Calculated properties

Crystal  Symmetry  Case  Method  Result
CsRbI₂  R3̄m, No. 166  -  PBE  harmonic average of the effective mass of holes over crystal directions 1.294 m₀; modulus of rigidity (Hill average) 4.41 GPa; VRH Young's modulus 11.35 GPa; elastic tensor component C11 14.36 GPa; elastic tensor component C12 5.05 GPa
Ge₂SSe  Pmc2₁, No. 26  isolated sheet, 2 layers  PBEsol  harmonic average of the effective mass of holes over crystal directions 0.431 m₀
Sn₃Si₅  P4̄3m, No. 215  -  WC  harmonic average of the effective mass of holes over crystal directions 0.148 m₀; modulus of rigidity (Hill average) 41.31 GPa; VRH Young's modulus 102.8 GPa; maximum phonon frequency at Γ (simulation cell) 427.5 cm⁻¹; mixing energy relative to Si and Sn in the Fd3̄m structure 137.5 meV per atom; Poisson's ratio (Voigt–Reuss–Hill average) 0.244
hafnium trisulfide (HfS₃)  P2₁/m, No. 11  isolated sheet, 1 layer  LDA  harmonic average of the effective mass of holes over crystal directions 0.448 m₀